Calculated properties

With r2SCAN+D3(BJ), we obtain for the S_Te defect (site 5 of 5) in HfTi4Te10 (P-3m1) (sublattice concentration 1/30) a substitution energy E_sub of -0.98 eV.

With DFT-r2SCAN, we obtain for a neutral Zn vacancy in SrIrNiZn (R3m) (32-atom cell) an electronic density of states near the Fermi level (within about 0.4 eV) of 0.644 states/eV per atom.

With DFT-PBEsol, we obtain for the (110) facet of TiIrCoSi (F-43m) (10.4 Å thick film) (remark: not the ground state) a surface energy of 1.78 J/m².

Calculations on the Si_Al defect (next to 6 Al, 6 Ni and 2 Pt) in PtNi2Al3 (Pmmm) (sublattice concentration 1/12) with MACE-MPA-0 (machine-learned potential) yield a substitution energy E_sub of 0.71 eV.

Calculations on Cu substituting for Mn (next to 3 Br and 3 Cl) in Mn2Cl2BrI (Cm) (1 in 8) with DFT (LDA) (remark: doubtful: the moment doesn't fit the electron count, so bands are partly filled on this k-mesh) yield a net spin magnetic moment per cell of 5.078 μ_B and a largest atomic spin magnetic moment of 4.309 μ_B.

With WC, we obtain for the Ta_Y defect (13-fold site) in Y4Ir3Au (P4/mmm) (doped with 25% tantalum) an electronic density of states near the Fermi level (within about 0.4 eV) of 0.643 states/eV per atom.

With r2SCAN+rVV10, we obtain for Ti7WC6N2 (Pm) an electronic density of states near the Fermi level (within about 0.4 eV) of 0.297 states/eV per atom.

Calculations on BaCaZn4O6 (C2/m) with DFT-r2SCAN yield an average volume per atom of 12.6 Å³ per atom.

With HSE03, we obtain for Au substituting for Pt (site 1 of 7) in Ru5Pt7 (Cm) (1 in 21) an electronic density of states near the Fermi level (within about 0.4 eV) of 0.805 states/eV per atom.

With HSE12s, we obtain for Hf substituting for La in La2Cu2O5 (Pbam) (1 in 8) an electronic density of states near the Fermi level (within about 0.4 eV) of 0.203 states/eV per atom.

Calculations on the (110) surface of Pt5Pd3 (P4/mmm) (7.8 Å film) with DFT-HSE06 (remark: doubtful: it includes the strain energy of another functional's geometry) yield a surface energy of 1.76 J/m².

Calculations on Au3Ag2 (I4/mmm) with EAM (force field) yield an average volume per atom of 16.8 Å³ per atom.